First-principles data

1. In2O3 with an amorphous structure, one H2O molecule, lowest-energy interstitial site of one cell, centre 2.03 Å from the nearest pristine host atom, shortest contact with the host H···O 1.31 Å, static configuration: r²SCAN+rVV10 (remark: a learned potential made the glass; bonds of the glass change; for the intact gas, which may also react with the glass; the energy may include a settling of the glass) sum of the net Bader charges of the molecule's atoms -0.06 e, largest bond distance within the molecule 1.073 angstrom, maximum displacement d_max of any glass atom 0.47 angstrom, deformation energy of the glass 0.66 eV
2. Hf2Si2O5N2 with an amorphous structure, one triplet O2 molecule, lowest-energy interstitial site of one cell, centre 2.42 Å from the nearest pristine host atom, shortest contact with the host O···Hf 2.28 Å, static configuration: r²SCAN+rVV10 (remark: a learned potential made the glass; the search can miss sites where the gas takes an electron or reacts; the gas is partly an ion, which semilocal DFT favours; some of the gas's spin passes to the glass) sum of the net Bader charges of the molecule's atoms -0.60 e, spin moment on the molecule normalized to the free-molecule value 0.62, molecular bond length d 1.298 angstrom, maximum displacement d_max of any glass atom 0.20 angstrom, deformation energy of the glass 0.57 eV
3. borosilicate glass with four B to 15 Si (modelled as Si30B8O72), one HF molecule, at one cell's lowest site, centred 2.64 Å from the nearest atom of the undisturbed glass, closest contact H to O 1.69 Å, at rest: r²SCAN+rVV10 (remark: the glass is a bond-switching model) sum of the net Bader charges of the molecule's atoms -0.04 e, molecular bond length d 0.952 angstrom, maximum displacement d_max of any glass atom 0.07 angstrom, deformation energy of the glass 0.06 eV
4. As2Se3 with an amorphous structure, one triplet O2 molecule, guest at the saddle point, in the migration bottleneck of one glass model, centred 1.57 Å from the nearest atom before gas insertion, tightest contact O to As 2.91 Å: r²SCAN+rVV10 (remark: a learned potential made the glass; the search can miss sites where the gas takes an electron or reacts; one of the path's saddles is unconfirmed, so the barrier may be too low) sum of the net Bader charges of the molecule's atoms -0.15 e, spin moment on the molecule normalized to the free-molecule value 0.94, molecular bond length d 1.233 angstrom, maximum displacement d_max of any glass atom 1.53 angstrom, deformation energy of the glass 0.48 eV
5. amorphous MgSiO3, one N2 molecule, at one cell's lowest site, centred 2.58 Å from the nearest atom of the undisturbed glass, closest contact N to Mg 2.44 Å, at rest: r²SCAN+rVV10 (remark: a learned potential made the glass) sum of the net Bader charges of the molecule's atoms -0.06 e, molecular bond length d 1.112 angstrom, maximum displacement d_max of any glass atom 0.20 angstrom, deformation energy of the glass 0.11 eV
6. MgAl2O4 with an amorphous structure, one triplet O2 molecule, at one cell's bottleneck, in a ring of 5 Al and 5 O atoms, centred 1.21 Å from the nearest atom of the undisturbed glass, closest contact O to Al 2.15 Å, at the transition state: r²SCAN+rVV10 (remark: a learned potential made the glass; bonds of the glass change; the search can miss sites where the gas takes an electron or reacts; for the intact gas, which may also react with the glass; the gas is partly an ion, which semilocal DFT favours; a lower path may be missing) sum of the net Bader charges of the molecule's atoms -0.39 e, spin moment on the molecule normalized to the free-molecule value 0.83, molecular bond length d 1.279 angstrom, maximum displacement d_max of any glass atom 1.35 angstrom, deformation energy of the glass 1.87 eV, residual deformation energy of the host after guest removal 1.25 eV
7. GeS2 with an amorphous structure, one CO molecule, lowest-energy interstitial site of one cell, centre 3.59 Å from the nearest pristine host atom, shortest contact with the host O···S 3.32 Å, static configuration: r²SCAN+rVV10 (remark: a learned potential made the glass) sum of the net Bader charges of the molecule's atoms -0.02 e, molecular bond length d 1.137 angstrom, maximum displacement d_max of any glass atom 0.03 angstrom, deformation energy of the glass 0.00 eV
8. SiO2 (amorphous, ordinary density, from bond switching), one HF molecule, at one cell's bottleneck, in a ring of 8 Si and 8 O atoms, centred 1.98 Å from the nearest atom of the undisturbed glass, closest contact H to O 1.60 Å, at the transition state: r²SCAN+rVV10 (remark: the glass is a bond-switching model) sum of the net Bader charges of the molecule's atoms -0.05 e, molecular bond length d 0.951 angstrom, maximum displacement d_max of any glass atom 0.53 angstrom, deformation energy of the glass 0.33 eV
9. Na2Si2O5 with an amorphous structure, one H2 molecule, at one cell's bottleneck, in a ring of 2 Na, 3 Si and 5 O atoms, centred 2 Å from the nearest atom of the undisturbed glass, closest contact H to O 2.15 Å, at the transition state: r²SCAN+rVV10 (remark: a learned potential made the glass; a lower path may be missing) sum of the net Bader charges of the molecule's atoms -0.03 e, molecular bond length d 0.740 angstrom, maximum displacement d_max of any glass atom 0.39 angstrom, deformation energy of the glass 0.21 eV
10. amorphous GeO2, one H2O molecule, at one cell's lowest site, centred 2.5 Å from the nearest atom of the undisturbed glass, closest contact H to O 2.04 Å, at rest: r²SCAN+rVV10 (remark: a learned potential made the glass) sum of the net Bader charges of the molecule's atoms 0.09 e, largest bond distance within the molecule 0.985 angstrom, maximum displacement d_max of any glass atom 0.48 angstrom, deformation energy of the glass 0.68 eV